DFT results

In2Ga3NAs4 (R3m)
functional: PET-MAD-S 1.6 (machine-learned potential)
heat of formation: -0.29 eV/atom

Hg5Se2Te3 (R3m)
functional: PBEsol
heat of formation: -0.15 eV/atom

Tl2TaSI5 (I4mm, #107)
functional: PBEsol
heat of formation: -0.69 eV/atom

AgMgSn (I4mm)
functional: HSE06
remark: doubtful: it relaxed to a cell whose proportions differ from the given one's by over 8%
heat of formation: -0.05 eV/atom